Formula  Symmetry  System  Method  Remark  Result
Ga$_2$In$_2$SSe$_3$  Pm, #6  -2.4% equibiaxial strain in (001)  HSE06+D3  -  lattice constant a 6.515 Å; unit cell dimension b 3.733 Å; cell parameter along the c axis 8.743 Å; density ρ 5.141 g/cm³; ⟨d$_{NN}$⟩ 2.436 Å; shortest S–neighbor distance in the first coordination shell 2.343 Å
NiPt$_6$Ru  P4/mmm, #123  same cell size and shape as RuIr$_6$Ni  AM05  doubtful  maximum local spin moment 0.330 Bohr magnetons